Computed values

PBEsol on r²SCAN+rVV10 geometries predicts that a free-standing HfO2 slab (parent phase: polar orthorhombic Pca21, orientation: (001), cation layers: 6) (polar axis c, 1×2 cell, with 2 × (OH⁻ added on the positive face and H⁺ added on the negative face), doped with 1 Si for Hf per 52 Å² cell, dopants in the middle layers) (remark: not checked against measurements) has an energy to dissolve Si, consuming low cristobalite and producing monoclinic HfO2 of 1.321 eV per Si.